First-principles data

OsPS in P21/c, monoclinic | r²SCAN | G: 134 GPa | elastic modulus: 326 GPa
LuAlCO in R-3m | r²SCAN | G: 122 GPa | elastic modulus: 297 GPa